r2SCAN+rVV10 predicts that an atomically thin sheet of monoclinic ordered GaSe0.75S0.25 [C2/m] (1 layer) has a CBM effective mass of 0.29 mₑ.
r2SCAN+SOC gives the Pd_{i} (q = 0) defect in tetragonal CaLaPd5As2 [P4/mmm] (36-atom cell) a DOS within ~0.4 eV of EF of 0.354 states/eV per atom.
SCAN gives orthorhombic HgZn2Te3 (010) [Imm2] (19.7 Å film) (remark: doubtful: it includes the strain energy of another functional's geometry) a surface energy σ of 0.3 J/m^2.
HSE06 predicts that monoclinic HgSn3SbAs (001) [P21/m] (8.9 Å film) has a DOS within ~0.2 eV of EF of 0.416 states/eV per atom.
r2SCAN+SOC gives the Pd_{Pt} (q = 0) defect in orthorhombic TaRuPtPd [Pmmm] (32-atom cell, from the pure elements) (remark: doubtful: it includes the strain energy of another functional's geometry) a formation enthalpy of 0.6 eV.
MACE-MPA-0 (machine-learned potential) gives monoclinic Au3Ag2In2 (100) [C2/m] (11.8 Å film) a surface energy σ of 0.5 J/m^2.
r2SCAN predicts that Mn2SnF6 [P-31m] has a mean atomic volume of 15 Å³ per atom.
rVV10 predicts that monoclinic Sr2SCl2 [C2/m] has an elastic constant C44 of 9.40 GPa and a polycrystalline Poisson's ratio ν (Hill average) of 0.278.
EAM (force field) predicts that rhombohedral Fe8Al3 [R-3m] (remark: without LO-TO splitting) has a highest Γ-point phonon frequency of 353 cm-1.
GAM predicts that BaCaRu3O10 [Cm] (remark: doubtful: it includes the strain energy of another functional's geometry) has a mixing enthalpy with respect to C2/m Ba2Ru3O10 and C2/m Ca2Ru3O10 of -0.580 meV/atom.
r2SCAN predicts that monoclinic Mg2GaGe (010) [P21/m] (7.9 Å film) has an electron work function of 4.2 eV.
HSE06 predicts that the (11-20) surface of KCaSbI6 [P312] (11.8 Å film) has a computed VBM–CBM gap of 2.8 eV.
HSE06 predicts that the P_{N} (q = 0) defect (site 5 of 5) in monoclinic Ga5AlN5P [Cm] (36-atom cell) has a computed maximum gap around the Fermi energy of 0.929 eV and a computed energy of the lowest unoccupied state relative to the highest occupied state of 0.929 eV.
HSEsol gives orthorhombic Sb2OS2 (110) [Cmc21] (11.1 Å film) a computed min. direct gap of 2.206 eV.
HSE06 gives the Al_{Ga} defect in tetragonal NaGaGeO4 [I-4] (1 in 5) (remark: doubtful: it includes the strain energy of another functional's geometry) a substitution energy of -3.0 eV.
PBEsol gives La3Ga4 [Immm] a mean atomic volume of 25 Å³ per atom.